Calculated properties

CaMoO3 in P21/m was studied in r²SCAN+rVV10, where its net magnetic moment μ equals 0.0 μB/atom.
Al₂H₇Li in No. 15 was studied in r2SCAN, where its average volume per atom equals 8 A^3/atom.
Within r²SCAN+rVV10, O₅Pb₂Ti in No. 71 is found to have an average volume per atom of 13 A^3/atom.
Cr₃Mn₂ in No. 139 was studied in r²SCAN+rVV10, where its maximum local moment m_max equals 3.62 μ_B, its magnetisation μ_0M equals 0.00 T and its unsigned degree of spin polarisation at E_F equals 0.00 %.
The (111) surface of LuNi3H in Pm-3m (no spin) was studied in r2SCAN, where its E_vac − E_F equals 4.1 eV.
Within r2SCAN, Al₃S₆Y in No. 15 is found to have an average volume per atom of 20 A^3/atom.
Within r2SCAN, CuHg₂NiO₄ in No. 13 is found to have a shear elastic modulus of 22 GPa and a Young's modulus (Y) of 61 GPa.
Cu₄SnTe₄ in No. 10 was studied in r²SCAN+rVV10, where its theoretical density equals 6.64 g cm⁻³, its energy relative to the most stable decomposition products equals 36 meV atom⁻¹, its cohesive energy equals 3.43 eV per atom and its DOS at the Fermi level equals 0.31 per eV per atom.
AlFeIn₂O₆ in No. 187 was studied in r²SCAN+U, where its theoretical density equals 5.98 g cm⁻³ and its energy relative to the most stable decomposition products equals 27 meV atom⁻¹.
Within r2SCAN, CrNi₂V in No. 119 is found to have an average volume per atom of 12 A^3/atom.
Experiment gives HfN (Fm-3m) a density of 13.8 g/cm³. Experiment gives HfN (NaCl type, Fm-3m) a cohesive energy of 8.03 eV per atom. HfN in No. 194 (no spin) was studied in r2SCAN, where its theoretical density equals 13.75 g cm⁻³, its cohesive energy equals 7.49 eV per atom and its DOS at the Fermi level equals 0.099 per eV per atom.
Within r²SCAN+rVV10, Al₅BiP₄ in No. 82 is found to have an average volume per atom of 22 A^3/atom.
Br₂Ca₃O₂ in No. 12 was studied in r2SCAN, where its B_0 equals 44 GPa.
Within r2SCAN, an O₂₄Ru₄Sr₈TeW(001) slab in No. 12 is found to have a surface energy per unit area of 0.7 J/m².
C₃Ge₃Sb₂ in No. 143 was studied in r²SCAN+rVV10, where its DOS at the Fermi level equals 0.04 per eV per atom.
Within r²SCAN+rVV10, Sn2GeO4 in Pc is found to have a theoretical density of 5.85 g cm⁻³ and a cohesive energy of 4.81 eV per atom.